r²SCAN predicts that cubic Ca2IrH6 (Fm-3m) has a pressure coefficient of the highest zone-center phonon frequency of 3.60 cm⁻¹ per GPa, a mode Grüneisen parameter of the highest-frequency zone-center phonon of 0.12, a dω/dP of the highest Raman-active mode of 3.60 cm⁻¹ per GPa, a minimum Grüneisen parameter of zone-center modes above 50 cm⁻¹ of 0.01, a bulk modulus B under hydrostatic conditions of 59 GPa and a frequency of the highest optical mode at q = 0 neglecting LO–TO splitting of 1834 cm⁻¹.